the reaction Ru(CH2CHCHCH2)(PhEt)* + O* → Ru(cyclo[C(CHCH3)CHCHCHCHCH])(CH2CHCHCH2)* + OH* on Ru(0001) (PhEt: ethylbenzene) was studied in harmonic transition-state theory on optB88-vdW//rev-vdW-DF2 (remark: the same calculation in rev-vdW-DF2 missed its lab check on barriers; the barrier may be too low, as DFT didn't follow the whole path), where its 200 °C forward rate constant per site at unit coverages, log10(k/s⁻¹) equals -2.5, its 300 °C forward rate constant per site at unit coverages, log10(k/s⁻¹) equals 0.3, its 400 °C forward rate constant per site at unit coverages, log10(k/s⁻¹) equals 2.2 and its log10 of the reverse rate constant in s⁻¹ at 300 °C, per site at unit coverages equals -3.7.
the Langmuir–Hinshelwood step MoOCl₄* + SiH₃* → MoOCl₃* + SiH₃Cl* on Mo(321) was studied in harmonic transition-state theory on rev-vdW-DF2 (remark: this method missed its lab check on barriers; only an estimate, as no saddle converged; further bonds break past the saddle), where its 200 °C forward rate constant per site at unit coverages, log10(k/s⁻¹) equals 6.1, its 300 °C forward rate constant per site at unit coverages, log10(k/s⁻¹) equals 7.3, its 400 °C forward rate constant per site at unit coverages, log10(k/s⁻¹) equals 8.2 and its log10 of the reverse rate constant in s⁻¹ at 300 °C, per site at unit coverages equals 8.6.